Relaxed structures from a DFT study of an Al vacancy near the interface of SiO2 on the polar faces of Al0.25Ga0.75N

They can include metastable forms and reference structures, such as a clean host or a free molecule. Learned potentials proposed many of the starting structures, and made any amorphous part.

A periodic cell (Al19Ga59H6N75O73Si33, charge +3), relaxed in r2SCAN:
265
Lattice="11.4786 0 0 -0.4415 11.4701 0 0.8757 -0.6175 24.9292" pbc="T T T"
N 2.307 8.818 0.443
N 8.501 7.152 0.488
N 4.626 11.049 0.578
N 9.415 4.138 0.672
N 6.248 4.872 0.726
N 3.296 5.695 0.697
N 0.165 6.425 0.678
N 5.427 7.918 0.69
N 1.039 3.384 0.833
N 10.759 9.544 0.827
N 1.884 0.411 0.857
N 10.386 1.126 0.917
N 7.237 1.901 0.852
N 4.14 2.688 0.933
N 7.795 10.307 0.861
Ga 8.037 5.376 1.208
Ga 1.923 7.008 1.218
Ga 10.309 7.694 1.185
Ga 4.092 9.291 1.161
Al 1.054 10.062 1.229
Ga 6.799 0.084 1.283
Ga 3.744 0.845 1.257
Ga 11.161 4.685 1.31
Al 5.02 6.14 1.329
Ga 7.234 8.496 1.263
Al 0.602 1.65 1.436
Ga 9.027 2.379 1.381
Ga 2.789 3.959 1.396
Al 9.509 10.85 1.397
Ga 5.915 3.156 1.474
N 8.048 5.428 3.221
N 5.011 6.19 3.238
N 1.977 7 3.228
N 10.304 7.719 3.192
N 4.106 9.228 3.25
N 1.097 9.99 3.175
N 6.785 0.106 3.272
N 3.727 0.864 3.267
N 0.64 1.645 3.313
N 8.987 2.398 3.344
N 2.814 3.987 3.342
N 11.18 4.683 3.275
N 7.182 8.479 3.284
N 9.473 10.801 3.294
N 5.916 3.197 3.399
Al 5.416 7.944 3.74
Ga 1.956 0.33 3.847
Ga 0.18 6.467 3.842
Ga 8.571 7.176 3.802
Al 2.346 8.747 3.803
Ga 10.796 9.498 3.834
Ga 7.689 10.323 3.804
Ga 4.587 11.06 3.832
Ga 10.346 1.133 3.907
Ga 7.223 1.888 3.947
Ga 4.127 2.661 3.924
Ga 1.044 3.434 3.929
Ga 9.409 4.198 3.903
Al 6.331 4.962 3.885
Al 3.263 5.734 3.868
N 5.417 7.993 5.707
N 1.955 0.343 5.82
N 6.35 4.975 5.788
N 3.235 5.762 5.773
N 0.193 6.458 5.845
N 8.562 7.232 5.827
N 2.383 8.74 5.775
N 10.787 9.515 5.812
N 10.336 1.116 5.862
N 7.203 1.839 5.903
N 4.128 2.659 5.885
N 1.007 3.449 5.874
N 9.453 4.219 5.872
N 7.639 10.335 5.857
N 4.612 11.017 5.881
Ga 7.206 8.513 5.961
Al 4.126 9.258 6.023
Ga 8.996 2.402 6.437
Al 11.197 4.7 6.439
Al 1.939 6.974 6.386
Ga 10.337 7.749 6.45
Ga 1.062 10.052 6.446
Ga 9.463 10.793 6.422
Al 6.77 0.103 6.462
Ga 3.703 0.862 6.462
Ga 0.637 1.635 6.463
Ga 5.911 3.2 6.478
Ga 2.789 3.974 6.451
Ga 8.085 5.453 6.497
Ga 5.006 6.201 6.498
N 11.201 4.685 8.336
N 1.958 6.983 8.295
N 6.772 0.13 8.383
N 3.694 0.909 8.436
N 0.688 1.586 8.421
N 9.004 2.387 8.373
N 5.89 3.259 8.448
N 2.81 3.952 8.393
N 5.045 6.163 8.41
N 10.307 7.796 8.424
N 1.088 10.117 8.435
N 9.471 10.785 8.377
N 8.053 5.472 8.47
N 4.385 9.043 8.502
N 5.269 8.421 8.891
Ga 10.376 1.154 9.004
Al 4.126 2.746 8.956
Ga 9.458 4.149 9.029
Ga 0.184 6.445 8.967
Ga 2.165 8.696 9.045
Al 1.986 0.396 9.103
Ga 7.236 2.022 9.057
Ga 1.061 3.412 9.052
Ga 3.324 5.72 9.072
Ga 5.071 -0.128 9.21
Al 6.308 5.022 9.165
Ga 10.778 9.567 9.155
Ga 7.774 10.657 9.157
Ga 8.792 7.014 9.272
N 4.104 2.755 10.787
N 10.309 1.121 10.9
N 9.443 4.129 10.934
N 0.18 6.529 10.885
N 2.389 8.707 10.909
N 2.022 0.424 11.041
N 7.266 1.941 11.001
N 0.996 3.335 10.988
N 7.7 10.303 10.961
N 6.32 4.974 11.125
N 3.219 5.742 11.05
N 8.546 7.275 11.099
N 10.855 9.611 11.135
N 4.538 11.065 11.086
Al 1.902 6.956 11.326
Ga 6.801 0.158 11.617
Ga 3.81 1.08 11.646
Al 0.566 1.573 11.593
Al 9.045 2.393 11.588
Ga 5.819 3.133 11.615
Ga 11.21 4.694 11.555
N 5.318 8.129 11.616
Ga 2.757 3.921 11.681
Ga 8.145 5.396 11.724
Ga 1.213 10.105 11.699
Ga 9.466 10.851 11.69
Ga 10.367 7.776 11.826
Ga 7.16 8.543 11.784
Al 3.963 9.357 11.81
Ga 4.978 6.263 11.92
O 5.056 1.951 13.038
O 11.737 0.974 13.2
H 2.778 3.737 13.191
O 2.61 9.81 13.151
O 6.996 -0.08 13.349
O 9.345 2.164 13.268
O 11.43 5.197 13.272
H 10.591 7.876 13.333
O 8.749 5.27 13.392
O 7.728 8.942 13.478
O 4.934 5.853 13.704
O 9.134 11.078 13.747
Si 10.333 1.131 14.007
Si 7.559 10.402 14.114
Si 10.132 5.258 14.23
O 3.271 7.681 14.506
Si 5.205 2.278 14.673
O 6.414 3.384 14.741
Si 3 9.259 14.715
O 4.408 10.016 14.877
Si 4.089 6.331 14.995
O 3.74 2.762 15.137
O 10.2 4.001 15.223
O 10.121 6.571 15.2
O 2.91 5.254 15.316
O 5.593 0.994 15.55
O 10.633 1.468 15.542
O 6.917 10.454 15.601
O 1.163 3.206 15.732
Si 2.683 3.749 15.877
O 7.759 5.61 15.855
O 1.918 9.506 15.869
Si 5.356 10.896 15.867
Si 7.121 4.099 16.044
Si 11.077 2.965 16.073
O 4.982 6.633 16.349
Si 8.947 6.681 16.301
O 8.645 8.279 16.524
O 10.939 9.643 16.648
O 8.13 3.044 16.737
O 5.889 4.312 17.076
Si 0.97 9.372 17.206
O 4.822 10.556 17.337
O 3.001 3.744 17.434
Si 9.492 9.396 17.363
O 10.601 3.09 17.618
O 8.646 10.759 17.623
Si 5.557 5.79 17.659
O 9.447 6.172 17.753
O 1.071 7.907 17.926
Si 9.035 2.984 18.098
O 1.43 10.514 18.277
O 6.898 6.297 18.467
O 4.379 5.634 18.739
Si 3.129 4.599 18.782
Si 5.352 -0.464 18.896
Si 8.467 0.037 18.948
O 8.843 1.596 18.875
Si 8.397 5.789 18.931
O 9.893 8.915 18.862
O 1.817 5.52 18.991
O 6.892 -0.105 19.114
O 4.488 0.894 19.127
O 8.529 4.176 19.086
Si 1.373 7.045 19.292
Si 1.677 -0.375 19.796
O 4.436 9.721 19.784
O 3.395 3.436 19.858
O 2.094 1.175 19.982
O 2.589 7.8 20.044
Si 3.576 1.852 20.09
Si 9.943 9.845 20.201
O 11.184 10.871 20.23
O 8.872 6.509 20.294
O 11.56 6.881 20.278
O 8.643 10.786 20.267
Si 3.261 9.104 20.715
O 2.145 10.268 20.85
Si 10.168 7.128 21.046
O 10.016 8.717 21.342
O 4.323 1.879 21.524
O 5.825 -0.255 22.04
O 3.659 8.672 22.248
Si 5.262 1.143 22.576
O 10.112 6.445 22.559
O 5.364 4.17 23.209
O 1.561 7.295 23.237
O 6.162 8.621 23.157
O 11.498 4.239 23.267
O 2.759 4.678 23.322
O 6.453 1.914 23.379
O 10.183 1.886 23.382
O 8.795 4.104 23.384
O 7.401 6.228 23.397
O 1.567 0.87 23.482
O 4.684 6.594 23.536
Si 2.704 8.365 23.528
Ga 6.03 10.361 23.47
O 8.212 -0.577 23.603
Ga 1.194 5.55 23.629
O 8.727 8.301 23.602
O 10.355 10.324 23.645
O 4.166 0.589 23.733
Ga 7.032 3.694 23.685
Si 8.963 6.71 23.661
O 1.988 9.834 23.707
Ga 11.298 0.579 23.843
Si 10.22 3.437 23.772
Si 4.21 5.053 23.812
Si 6.156 7.215 23.818
Si 2.728 -0.074 24.014
Si 8.878 9.833 23.998
H 1.941 2.755 24.735
H 11.577 9.022 24.734
H 8.08 1.271 24.754
H 5.123 2.121 24.847

A periodic cell (Al19Ga59H6N75O73Si33, charge +4, net moment 1 μB), relaxed in r2SCAN:
265
Lattice="11.4786 0 0 -0.4415 11.4701 0 0.8757 -0.6175 24.9292" pbc="T T T"
N 2.311 8.818 0.421
N 8.527 7.169 0.498
N 4.637 11.059 0.562
N 9.434 4.152 0.69
N 3.319 5.691 0.713
N 0.187 6.423 0.692
N 5.432 7.929 0.667
N 7.246 1.915 0.83
N 1.05 3.372 0.847
N 6.296 4.941 0.761
N 7.796 10.321 0.842
N 1.882 0.391 0.863
N 10.381 1.115 0.925
N 4.151 2.683 0.886
N 10.76 9.544 0.859
Ga 1.938 7.016 1.24
Ga 10.329 7.695 1.225
Ga 4.095 9.303 1.173
Ga 6.808 0.095 1.308
Ga 3.748 0.84 1.27
Ga 11.188 4.685 1.341
Ga 8.097 5.412 1.286
Ga 7.246 8.515 1.278
Al 1.059 10.045 1.269
Ga 9.037 2.386 1.396
Ga 5.925 3.178 1.428
Ga 2.8 3.944 1.411
Al 5.027 6.177 1.369
Al 9.498 10.845 1.433
Al 0.599 1.638 1.45
N 5.016 6.196 3.249
N 1.992 7.012 3.246
N 10.3 7.718 3.224
N 7.184 8.486 3.242
N 4.12 9.235 3.195
N 1.116 9.98 3.204
N 6.794 0.106 3.276
N 3.74 0.86 3.263
N 0.641 1.636 3.323
N 9 2.411 3.349
N 2.825 3.979 3.345
N 11.199 4.688 3.296
N 8.07 5.454 3.26
N 9.463 10.793 3.318
N 5.925 3.208 3.357
Al 5.433 7.967 3.752
Al 2.397 8.759 3.846
Ga 1.968 0.329 3.862
Ga 10.342 1.125 3.926
Ga 7.229 1.895 3.934
Ga 4.149 2.654 3.924
Ga 1.053 3.424 3.941
Ga 9.426 4.208 3.926
Al 6.345 4.965 3.88
Al 3.267 5.732 3.87
Ga 0.188 6.479 3.866
Ga 8.543 7.228 3.873
Ga 10.801 9.501 3.858
Ga 7.674 10.295 3.868
Ga 4.596 11.04 3.861
N 5.41 7.965 5.639
N 1.964 0.343 5.829
N 6.363 4.968 5.784
N 3.228 5.744 5.78
N 2.443 8.751 5.826
N 10.797 9.518 5.832
N 10.335 1.113 5.877
N 7.22 1.875 5.881
N 4.143 2.653 5.885
N 1.012 3.441 5.885
N 9.468 4.236 5.888
N 0.206 6.469 5.866
N 8.53 7.271 5.881
N 7.623 10.333 5.87
N 4.634 11.02 5.876
Al 4.213 9.234 6.247
Ga 7.125 8.512 6.283
Ga 9.007 2.415 6.446
Ga 2.796 3.953 6.449
Al 11.214 4.706 6.449
Ga 5.012 6.214 6.39
Al 1.957 6.988 6.391
Ga 1.082 10.044 6.442
Ga 9.443 10.784 6.437
Al 6.79 0.153 6.472
Ga 3.721 0.846 6.469
Ga 0.636 1.622 6.474
Ga 5.923 3.201 6.479
Ga 8.096 5.47 6.5
Ga 10.328 7.754 6.458
N 6.315 9.075 8.131
N 5.099 9.37 8.101
N 11.228 4.687 8.35
N 1.987 6.98 8.313
N 6.805 0.292 8.394
N 3.712 0.876 8.443
N 0.675 1.566 8.432
N 9.024 2.417 8.378
N 2.819 3.922 8.4
N 5.027 6 8.353
N 10.323 7.786 8.441
N 1.079 10.112 8.441
N 9.408 10.755 8.394
N 5.891 3.282 8.45
N 8.065 5.475 8.487
Ga 10.333 1.113 8.993
Al 4.146 2.701 8.953
Ga 9.487 4.15 9.037
Ga 0.189 6.439 8.982
Al 1.998 0.391 9.095
Ga 7.26 2.024 9.068
Ga 1.055 3.381 9.059
Ga 3.276 5.678 9.085
Ga 2.083 8.681 9.084
Ga 10.739 9.578 9.145
Ga 7.62 10.464 9.065
Ga 4.669 11.19 9.118
Al 6.371 4.962 9.196
Ga 8.804 7.018 9.275
N 4.116 2.754 10.787
N 10.311 1.126 10.893
N 9.459 4.138 10.945
N 0.206 6.529 10.904
N 2.414 8.704 10.922
N 7.693 10.292 10.947
N 2.028 0.42 11.035
N 7.281 1.956 11.021
N 1.006 3.327 11.005
N 6.332 4.968 11.143
N 3.243 5.743 11.057
N 8.559 7.269 11.108
N 10.848 9.608 11.131
N 4.556 11.044 11.061
Al 1.921 6.954 11.362
Ga 6.816 0.157 11.589
Ga 3.829 1.056 11.596
Al 0.564 1.556 11.594
Al 9.057 2.396 11.594
Ga 5.83 3.099 11.634
Ga 11.223 4.688 11.577
Ga 9.445 10.865 11.642
Ga 2.766 3.89 11.684
Ga 8.167 5.392 11.74
Ga 1.182 10.124 11.703
Ga 10.394 7.777 11.836
N 5.336 8.117 11.8
Ga 7.264 8.578 11.798
Al 3.918 9.436 11.855
Ga 4.975 6.163 11.958
O 5.046 1.945 13.041
O 11.732 0.915 13.19
H 2.82 3.805 13.2
O 2.58 9.817 13.158
O 6.952 -0.109 13.332
O 9.37 2.159 13.269
O 11.42 5.21 13.29
H 10.581 7.883 13.348
O 8.735 5.268 13.414
O 7.674 8.919 13.53
O 4.972 5.897 13.748
O 9.099 11.067 13.749
Si 10.333 1.101 14.006
Si 7.53 10.411 14.121
Si 10.12 5.256 14.25
O 3.255 7.681 14.494
Si 5.182 2.272 14.673
Si 2.966 9.256 14.722
O 6.388 3.38 14.751
O 4.379 10.009 14.861
Si 4.077 6.347 15.026
O 3.717 2.761 15.132
O 10.181 3.99 15.23
O 10.1 6.566 15.219
O 2.906 5.255 15.299
O 10.64 1.452 15.537
O 5.556 0.988 15.557
O 6.884 10.463 15.605
O 1.147 3.213 15.726
Si 2.665 3.751 15.869
O 7.734 5.599 15.868
O 1.867 9.491 15.852
Si 5.323 10.89 15.861
Si 11.063 2.952 16.072
Si 7.097 4.089 16.058
Si 8.917 6.672 16.313
O 4.953 6.645 16.384
O 8.584 8.264 16.521
O 10.877 9.616 16.628
O 8.106 3.031 16.745
O 5.862 4.312 17.086
Si 0.907 9.342 17.18
O 4.77 10.524 17.322
O 2.984 3.765 17.426
Si 9.431 9.383 17.354
O 10.585 3.075 17.616
O 8.595 10.751 17.615
Si 5.542 5.786 17.685
O 9.424 6.175 17.767
O 1.027 7.878 17.893
Si 9.021 2.972 18.1
O 1.365 10.473 18.257
O 6.881 6.285 18.494
Si 3.101 4.611 18.78
O 4.363 5.629 18.767
Si 5.297 -0.445 18.862
Si 8.414 0.039 18.933
O 8.833 1.585 18.879
Si 8.383 5.775 18.946
O 9.83 8.897 18.852
O 1.794 5.532 18.996
O 6.829 -0.05 19.073
O 4.408 0.906 19.056
O 8.516 4.162 19.09
Si 1.343 7.056 19.276
Si 1.588 -0.388 19.754
O 1.966 1.18 19.845
O 3.339 3.432 19.848
O 4.398 9.777 19.812
Si 3.444 1.834 19.989
O 2.549 7.841 20.019
Si 9.864 9.831 20.188
O 11.105 10.855 20.21
O 8.86 6.471 20.325
O 11.538 6.906 20.268
O 8.555 10.76 20.253
Si 3.206 9.14 20.709
O 2.09 10.313 20.831
Si 10.153 7.131 21.046
O 9.949 8.713 21.337
O 4.084 1.744 21.476
O 5.91 -0.227 22.03
O 3.614 8.714 22.248
Si 5.076 1.056 22.475
O 10.153 6.475 22.574
O 6.112 8.609 23.12
O 6.286 1.95 23.159
O 1.592 7.24 23.211
O 5.416 4.01 23.316
O 8.903 4.174 23.345
O 11.567 4.196 23.277
O 2.805 4.601 23.338
O 10.164 1.889 23.421
O 7.426 6.191 23.41
O 1.541 0.868 23.504
O 4.776 6.471 23.464
Si 2.663 8.369 23.527
Ga 6.023 10.347 23.509
O 8.202 -0.583 23.572
O 8.665 8.29 23.602
O 10.344 10.308 23.617
O 4.125 0.465 23.688
Ga 7.161 4.17 23.743
Ga 1.246 5.511 23.651
Si 9.022 6.725 23.686
O 1.887 9.803 23.705
Si 10.274 3.437 23.8
Si 6.162 7.225 23.822
Ga 11.271 0.562 23.857
Si 4.24 4.983 23.851
Si 2.663 -0.121 24.029
Si 8.868 9.832 23.991
H 8.147 1.274 24.734
H 1.941 2.743 24.749
H 5.099 2.121 24.8
H 11.579 9.026 24.766

A periodic cell (Al19Ga59H6N75O73Si33, charge +4, net moment 1 μB), relaxed in r2SCAN:
265
Lattice="11.4786 0 0 -0.4415 11.4701 0 0.8757 -0.6175 24.9292" pbc="T T T"
N 2.306 8.819 0.428
N 8.508 7.149 0.484
N 4.633 11.054 0.561
N 9.424 4.13 0.675
N 3.299 5.698 0.72
N 0.166 6.424 0.679
N 5.433 7.913 0.695
N 1.042 3.379 0.831
N 6.251 4.872 0.751
N 10.768 9.543 0.829
N 1.893 0.406 0.86
N 10.392 1.124 0.919
N 7.244 1.892 0.854
N 4.143 2.679 0.935
N 7.798 10.312 0.86
Ga 4.09 9.3 1.139
Ga 8.049 5.374 1.188
Ga 1.92 7.021 1.207
Ga 10.313 7.696 1.176
Ga 7.244 8.5 1.242
Al 1.063 10.059 1.233
Ga 6.795 0.076 1.29
Ga 3.753 0.833 1.263
Ga 11.168 4.683 1.304
Al 5.025 6.145 1.333
Al 0.609 1.644 1.432
Ga 9.033 2.372 1.379
Ga 2.791 3.948 1.383
Al 9.515 10.849 1.391
Ga 5.918 3.141 1.462
N 8.067 5.43 3.213
N 1.97 7.016 3.227
N 10.305 7.723 3.189
N 4.098 9.242 3.179
N 1.111 9.986 3.183
N 6.778 0.095 3.284
N 3.74 0.851 3.278
N 0.646 1.64 3.315
N 2.814 3.973 3.338
N 11.187 4.681 3.276
N 5.011 6.202 3.29
N 7.192 8.486 3.268
N 9.484 10.8 3.292
N 8.987 2.394 3.35
N 5.919 3.184 3.397
Al 5.412 8.015 3.688
Ga 1.965 0.323 3.848
Al 6.366 4.937 3.821
Al 3.217 5.728 3.805
Ga 0.174 6.473 3.831
Ga 8.573 7.185 3.785
Al 2.381 8.762 3.828
Ga 10.811 9.5 3.828
Ga 7.7 10.328 3.792
Ga 10.352 1.13 3.901
Ga 7.224 1.871 3.944
Ga 4.13 2.642 3.917
Ga 1.042 3.426 3.923
Ga 9.419 4.194 3.896
Ga 4.58 11.023 3.872
N 5.421 8.047 5.658
N 1.965 0.338 5.824
N 6.365 4.968 5.776
N 3.204 5.753 5.759
N 0.187 6.456 5.838
N 8.562 7.237 5.819
N 2.422 8.735 5.792
N 10.805 9.516 5.811
N 10.343 1.123 5.862
N 7.197 1.846 5.912
N 4.133 2.652 5.891
N 1.012 3.451 5.878
N 9.448 4.223 5.875
N 7.655 10.341 5.856
N 4.62 10.985 5.899
Ga 5.001 6.232 5.975
Ga 7.221 8.529 5.958
Al 4.147 9.235 6.35
Ga 8.998 2.4 6.433
Ga 2.792 3.95 6.441
Al 11.197 4.702 6.436
Al 1.914 6.995 6.386
Ga 10.34 7.757 6.436
Ga 9.483 10.794 6.414
Al 6.774 0.096 6.46
Ga 3.721 0.834 6.47
Ga 0.649 1.626 6.454
Ga 5.904 3.193 6.473
Ga 8.105 5.473 6.488
Ga 1.089 10.037 6.453
N 11.193 4.68 8.339
N 1.896 6.966 8.293
N 6.785 0.12 8.382
N 3.752 0.851 8.446
N 0.717 1.588 8.417
N 8.989 2.389 8.372
N 5.876 3.356 8.45
N 2.859 3.974 8.392
N 10.296 7.806 8.414
N 4.292 8.924 8.365
N 1.145 10.078 8.445
N 9.511 10.785 8.372
N 8.032 5.512 8.468
N 5.278 7.921 8.621
N 4.998 6.681 8.727
Ga 10.388 1.156 8.984
Ga 7.209 2.007 9.042
Al 4.146 2.701 8.953
Ga 1.063 3.41 9.046
Ga 9.454 4.143 9.025
Ga 0.154 6.457 8.966
Ga 2.382 8.69 8.995
Al 2.018 0.368 9.078
Ga 3.178 5.748 9.081
Ga 10.839 9.563 9.135
Ga 7.805 10.65 9.125
Ga 4.631 11.014 9.096
Al 6.369 5.047 9.226
Ga 8.787 7.057 9.26
N 4.099 2.745 10.781
N 10.307 1.123 10.88
N 9.431 4.128 10.929
N 0.171 6.521 10.888
N 2.412 8.691 10.924
N 7.71 10.286 10.939
N 2.022 0.41 11.02
N 7.256 1.933 10.984
N 0.997 3.331 10.986
N 3.214 5.746 11.048
N 4.544 11.002 11.047
N 6.306 4.975 11.144
N 8.543 7.263 11.097
N 10.854 9.6 11.123
Al 1.883 6.972 11.338
Ga 6.785 0.138 11.574
Ga 3.823 1.034 11.568
Al 0.568 1.556 11.578
Al 9.038 2.382 11.574
Ga 5.812 3.091 11.625
Ga 11.204 4.688 11.56
Ga 2.752 3.891 11.679
Ga 8.159 5.394 11.737
Ga 1.202 10.091 11.663
Ga 9.481 10.859 11.675
Ga 10.384 7.772 11.829
N 5.334 8.11 11.815
Ga 7.256 8.562 11.794
Al 3.898 9.407 11.881
Ga 4.943 6.168 11.976
O 5.057 1.945 13.026
O 11.719 0.945 13.177
H 2.819 3.815 13.194
O 2.59 9.83 13.175
O 6.967 -0.113 13.309
O 9.336 2.152 13.252
O 11.418 5.202 13.271
H 10.543 7.879 13.343
O 8.739 5.268 13.403
O 7.686 8.924 13.515
O 9.111 11.069 13.73
O 4.948 5.891 13.757
Si 10.323 1.12 13.998
Si 7.537 10.412 14.114
Si 10.126 5.255 14.242
O 3.251 7.692 14.504
Si 5.191 2.285 14.663
O 6.398 3.394 14.731
Si 2.982 9.273 14.741
O 4.407 10.007 14.87
Si 4.061 6.354 15.042
O 3.724 2.776 15.113
O 10.191 3.987 15.215
O 10.113 6.567 15.206
O 2.894 5.259 15.316
O 5.57 0.998 15.535
O 10.63 1.459 15.528
O 6.903 10.482 15.597
O 1.153 3.206 15.733
O 7.744 5.62 15.849
Si 2.672 3.748 15.881
O 1.91 9.521 15.892
Si 5.338 10.905 15.871
Si 7.104 4.11 16.041
Si 11.066 2.955 16.073
Si 8.934 6.684 16.306
O 4.947 6.659 16.387
O 8.634 8.283 16.521
O 10.925 9.646 16.645
O 8.11 3.052 16.733
O 5.864 4.328 17.06
Si 0.949 9.379 17.223
O 4.793 10.562 17.332
O 3.005 3.744 17.431
Si 9.479 9.4 17.366
O 10.582 3.078 17.612
O 8.629 10.759 17.62
Si 5.54 5.793 17.683
O 9.433 6.171 17.755
O 1.058 7.909 17.926
Si 9.015 2.981 18.095
O 1.401 10.521 18.294
O 6.886 6.295 18.475
Si 3.111 4.592 18.789
O 4.368 5.62 18.764
Si 5.329 -0.463 18.897
Si 8.446 0.035 18.946
O 8.819 1.594 18.869
Si 8.386 5.786 18.936
O 9.885 8.92 18.863
O 1.798 5.517 18.975
O 6.87 -0.107 19.101
O 4.463 0.893 19.129
O 8.515 4.173 19.085
Si 1.362 7.042 19.289
Si 1.656 -0.38 19.819
O 4.418 9.719 19.779
O 3.359 3.429 19.864
O 2.08 1.166 20.017
O 2.585 7.787 20.038
Si 3.56 1.848 20.103
Si 9.923 9.847 20.207
O 8.863 6.504 20.298
O 11.551 6.884 20.277
O 8.62 10.783 20.264
O 11.163 10.872 20.255
Si 3.25 9.093 20.712
O 2.126 10.248 20.857
Si 10.16 7.127 21.044
O 9.992 8.714 21.344
O 4.332 1.89 21.524
O 5.825 -0.253 22.032
O 3.656 8.66 22.242
Si 5.266 1.144 22.572
O 10.113 6.441 22.556
O 5.36 4.153 23.238
O 1.549 7.298 23.236
O 6.159 8.62 23.168
O 11.5 4.235 23.269
O 2.758 4.675 23.346
O 6.462 1.907 23.381
O 10.181 1.88 23.385
O 8.797 4.105 23.408
O 7.403 6.221 23.396
O 1.571 0.877 23.495
O 4.69 6.585 23.541
Si 2.694 8.367 23.52
Ga 6.04 10.366 23.458
O 8.223 -0.578 23.589
Ga 1.191 5.552 23.623
O 8.725 8.296 23.614
O 4.17 0.593 23.731
Ga 7.034 3.685 23.684
Si 8.965 6.705 23.656
O 1.987 9.839 23.701
O 10.366 10.317 23.653
Ga 11.303 0.575 23.837
Si 10.226 3.429 23.774
Si 4.211 5.051 23.826
Si 6.16 7.21 23.818
Si 2.734 -0.073 24.013
Si 8.883 9.832 23.994
H 1.94 2.747 24.733
H 11.59 9.025 24.736
H 8.089 1.254 24.755
H 5.123 2.104 24.849
